1. CSi3O8 (space group P3m1): AM05 (remark: doubtful) hole effective mass m_h* harmonically averaged over directions 1.299 m₀
2. barium calcium tin oxide (BaCaSn2O6) (space group Amm2), on the lattice of BaCaTi2O6: TPSS hole effective mass m_h* harmonically averaged over directions 1.140 m₀
3. YAgSTe (space group Pmm2), +2% biaxial strain in the (001) plane: GLLB-SC hole effective mass m_h* harmonically averaged over directions 0.643 m₀
4. rubidium selenide (Rb2Se3) (space group Cmc21), -2.25% uniaxial strain along [010]: DFT-PBEsol (remark: doubtful) hole effective mass m_h* harmonically averaged over directions 1.313 m₀
5. SnGe2SiO8 (space group C2/m), +1% uniaxial strain along [001], other dimensions held: DFT-PBEsol hole effective mass m_h* harmonically averaged over directions 1.372 m₀, E_strain 0.743 meV per atom, axial stress under uniaxial loading (tensile positive) 3.064 GPa
6. KAu3S2 (space group C2/m), -2.25% biaxial strain in the (001) plane, other dimensions held: PBE+D3 (remark: doubtful) hole effective mass m_h* harmonically averaged over directions 0.352 m₀
7. Sc3Al2InN6 (space group P-1), P-1 order with 43% unlike pairs: DFT-r2SCAN hole effective mass m_h* harmonically averaged over directions 0.507 m₀, total-energy difference E − E(ordered Cm) -3.308 meV per atom
8. magnesium phosphide (Mg3P2) (space group P-3m1): DFT-r2SCAN hole effective mass m_h* harmonically averaged over directions 0.353 m₀, Hill shear modulus 30.35 GPa, modulus of elasticity (Hill average) 78.89 GPa, elastic stiffness coefficient c11 124.8 GPa, elastic stiffness coefficient c12 56.53 GPa
9. Ti3GeO8 (space group P3m1), +2% biaxial strain in the (11-20) plane, other dimensions held: optB88-vdW (remark: doubtful) hole effective mass m_h* harmonically averaged over directions 1.839 m₀
10. zinc lead oxide (ZnPb3O4) (space group P4mm), +1% uniaxial strain along [100]: revPBE+D3(BJ) hole effective mass m_h* harmonically averaged over directions 2.448 m₀, E_strain -0.039 meV per atom, axial stress under uniaxial loading (tensile positive) 0.012 GPa
11. CdZnSSe (space group P3m1), +1.2% uniaxial strain along [0001]: DFT-PBEsol hole effective mass m_h* harmonically averaged over directions 0.235 m₀, E_strain 0.917 meV per atom, axial stress under uniaxial loading (tensile positive) 1.118 GPa
12. PbSi4C5 (space group R3m), -2.4% biaxial strain in the (0001) plane: DFT-PBE (remark: doubtful: the gap is so narrow that the bands may be inverted) hole effective mass m_h* harmonically averaged over directions 0.592 m₀
13. beryllium cadmium zinc selenide (BeCd2ZnSe4) (space group Pm), +1.5% biaxial strain in the (100) plane, other dimensions held: DFT-PBE hole effective mass m_h* harmonically averaged over directions 0.272 m₀, E_strain 3.493 meV per atom, ⟨σ_∥⟩ (tension positive) 1.579 GPa
14. β-Y2Si2O7, +2.25% shear strain between [010] and [100]: DFT-PBE hole effective mass m_h* harmonically averaged over directions 2.684 m₀, E_strain 1.075 meV per atom, shear stress τ 1.148 GPa
15. cadmium mercury zinc telluride (CdHgZnTe3) (space group Imm2), -1.5% biaxial strain in the (001) plane: DFT-r2SCAN hole effective mass m_h* harmonically averaged over directions 0.133 m₀, E_strain 2.329 meV per atom, ⟨σ_∥⟩ (tension positive) -0.729 GPa
16. yttrium gallium nitride (YGaN2) (space group P3m1): DFT (LDA) (remark: doubtful) hole effective mass m_h* harmonically averaged over directions 5.834 m₀
17. MgGeSn2N4 (space group C2): DFT-PBE hole effective mass m_h* harmonically averaged over directions 0.836 m₀
18. Sc2InAl3N6 (space group Cm): DFT-r2SCAN hole effective mass m_h* harmonically averaged over directions 0.765 m₀
19. cesium lithium bismuth bromide (Cs2LiBiBr6) (space group Fm-3m), +0.5% uniaxial strain along [111]: GLLB-SC hole effective mass m_h* harmonically averaged over directions 1.565 m₀
20. rhombohedral double perovskite Ba2BiTaO6, -3% biaxial strain in the (0001) plane: DFT-PBE hole effective mass m_h* harmonically averaged over directions 0.399 m₀, ⟨σ_∥⟩ (tension positive) -6.195 GPa
21. potassium lead bromide (K2PbBr6) (space group P4/mnc): PBE+D3(BJ) hole effective mass m_h* harmonically averaged over directions 1.325 m₀
22. BiTeF (space group P63mc): DFT (LDA) hole effective mass m_h* harmonically averaged over directions 0.365 m₀
23. CSiO4 (space group I41md), -1.2% uniaxial strain along [110]: mBJ hole effective mass m_h* harmonically averaged over directions 2.463 m₀
24. CsKMgSe2 (space group P-4m2), at 4.5 GPa: DFT-r2SCAN (remark: doubtful) hole effective mass m_h* harmonically averaged over directions 1.223 m₀
25. CdMnSeTe (space group R3m), spins ferromagnetic: DFT-PBE hole effective mass m_h* harmonically averaged over directions 0.138 m₀, largest local spin magnetic moment μ_spin 4.239 Bohr magnetons
26. hafnium platinum sulfide (HfPtS4) (space group P3m1), on the lattice of HfSnS4: rev-vdW-DF2 (remark: doubtful) hole effective mass m_h* harmonically averaged over directions 1.565 m₀
27. sodium yttrium copper sulfide (NaY2CuS4) (space group Cmcm): DFT-PBEsol hole effective mass m_h* harmonically averaged over directions 0.640 m₀, Hill shear modulus 32.22 GPa, modulus of elasticity (Hill average) 81.36 GPa
28. ordered Sn0.25Ge0.75Se (space group Pm), +2% uniaxial strain along [100], other dimensions held: DFT-r2SCAN (remark: doubtful) hole effective mass m_h* harmonically averaged over directions 0.414 m₀
29. lanthanum scandium oxide (LaScO3) (space group P3m1): DFT (LDA) hole effective mass m_h* harmonically averaged over directions 1.896 m₀
30. ScSbTe3, sheet: DFT-PBE hole effective mass m_h* harmonically averaged over directions 0.915 m₀
31. SrHgAsBr (space group Pmm2): DFT-PBE hole effective mass m_h* harmonically averaged over directions 0.829 m₀, Hill shear modulus 9.50 GPa, modulus of elasticity (Hill average) 24.47 GPa, VRH Poisson's ratio 0.288, polycrystalline P-wave velocity 2.385 km/s
32. BiSb3S6, sheet: DFT-PBEsol (remark: doubtful) hole effective mass m_h* harmonically averaged over directions 0.633 m₀